Computed values

Al substituting for Si at the coincidence interface of C54 TiSi2(001) with Si-terminated 3C-SiC(111), most stable site, one solute atom per 0.59 nm², matched at 3:7 surface cells, rotated by 10.7°, SiC strained by 1.6% and 1%, with a the shortest axis and c the longest
functional: r²SCAN
remark: an idealized interface, with no sites tried inside the SiC
shortest Al-Si distance from the solute: 2.50 Å
shortest Al-Ti distance from the solute: 2.76 Å
shortest Al-C distance from the solute: 3.26 Å
Bader charge of the Al solute: 1.54 e
Hirshfeld magnetic moment of the Al solute: 0.00 μB
Voronoi volume of the Al solute: 15.7 Å³

C54 TiSi2 with Al substituted on Si sites at the (131) twin boundary, most stable site, one solute atom per 0.73 nm², with a the shortest axis and c the longest
functional: r²SCAN
shortest Al-Si distance from the solute: 2.53 Å
shortest Al-Ti distance from the solute: 2.67 Å
Bader charge of the Al solute: 1.18 e
Voronoi volume of the Al solute: 14.5 Å³

NiSi (MnP-type), (011) twin boundary, Al on Ni site, most stable site, one solute atom per 0.66 nm²
functional: r²SCAN
shortest Al-Si distance from the solute: 2.49 Å
shortest Al-Ni distance from the solute: 2.50 Å
Bader charge of the Al solute: 2.09 e
Voronoi volume of the Al solute: 13.5 Å³